DFT results

SnAg3Pt4 [I4/mmm], +2.4% biaxial strain in the (110) plane; r2SCAN meta-GGA (remark: doubtful: two programs disagree under PBEsol); optical constant n at 193 nm: 1.444
MgSr2Se3 [P-3m1]; TASK; electron band mass: 0.41 m0